PtS<sub>4</sub>Ti (space group No. 10); PET-OMat-S (machine-learned potential) (remark: doubtful: it includes the strain energy of another functional's geometry); formation energy: -0.75 eV per atom
DyNbO<sub>4</sub> (space group No. 141); DFT-PBEsol; formation energy: -3.09 eV per atom
CaGa<sub>5</sub> (space group No. 216); PBE+D3(BJ) (remark: doubtful: it includes the strain energy of another functional's geometry); formation energy: -0.22 eV per atom
ZrPtSe4 (space group P2/m); r2SCAN+rVV10; formation energy: -0.91 eV per atom
TiAl3C3 (space group P63/mmc); PET-OMAD-S (machine-learned potential); formation energy: -0.29 eV per atom
WReSe4 (tungsten rhenium selenide) (space group P-6m2); DFT (LDA) (remark: doubtful: it includes the strain energy of another functional's geometry); formation energy: -0.35 eV per atom
alpha-quartz O<sub>2</sub>Si; DFT-PBE; formation energy: -2.65 eV per atom; vs measured: formation enthalpy = -910.86 kJ/mol, or -3.1468 eV/atom (trigonal, 298 K)
HgP<sub>2</sub>Rb<sub>4</sub> (space group No. 166); DFT-PBEsol; formation energy: -0.35 eV per atom
Co<sub>3</sub>FeMn<sub>2</sub>Ni<sub>6</sub> (space group No. 25); DFT-r2SCAN (remark: doubtful: it includes the strain energy of another functional's geometry); formation energy: -0.12 eV per atom
VZrN2Cl (space group F222); SevenNet-l3i5 (machine-learned potential); formation energy: -0.84 eV per atom
Pb<sub>5</sub>STe<sub>4</sub> (space group No. 139); PET-OMat-S (machine-learned potential); formation energy: -0.41 eV per atom
Ba<sub>3</sub>Nb<sub>2</sub>O<sub>9</sub>Sn (space group No. 164); SevenNet-l3i5 (machine-learned potential); formation energy: -2.55 eV per atom